Computed values

Al4GaP2As3 [Cm, #8] was studied in DFT (PBEsol) (remark: doubtful), where its m_e* equals 0.32 m0.
Mg3SeTe2 [Cc] was studied in mTASK (remark: doubtful), where its m_e* equals 0.38 m0.
Sn3S4Se2 [C2/m, #12] was studied in DFT-LDA (remark: doubtful), where its m_e* equals 0.36 m0.
AgZnPS4 [I-4, #82] was studied in DFT (PBEsol) (remark: doubtful), where its m_e* equals 0.36 m0.
An ultrathin sheet of RhTeBr [P2_1/m, #11] (2-layer stack) was studied in r2SCAN+D3(BJ), where its m_e* equals 0.27 m0.
Within r2SCAN meta-GGA, Y2S2Se [Immm, #71] is found to have a m_e* of 0.47 m0.
InGaAl6P4As4 [Imm2, #44] was studied in r2SCAN meta-GGA, where its m_e* equals 0.31 m0.
Within r2SCAN+D3(BJ), an ultrathin sheet of Mg2SeI2 [R-3m, #166] (3-layer stack) is found to have a m_e* of 0.32 m0.